First-principles data

compound; case; method; center-to-ligand Lu-Br separation [Å]; θ(Br–Lu–Br) [°]
gaseous LuBr2⁻; singlet, anion of: lutetium dibromide; ωB97X-D3(BJ); 2.620; 180